First-principles data

r2SCAN+rVV10 predicts that N₂O adsorbed on non-crystalline SiO₂ after drying, with strained, exposed Si atoms and 1.4 free OH per square nanometre (non-dissociative adsorption, θ = 0.69 nm⁻²) (remark: one small patch, and a learned potential made the glass; the surface is metastable, as it has a lower form) has a smallest interatomic distance between non-bonded adsorbate O and surface Si atoms of 3.20 Å, a largest Δd(N-N) on adsorption of -0.003 Å and a largest Δd(N-O) on adsorption of 0.001 Å.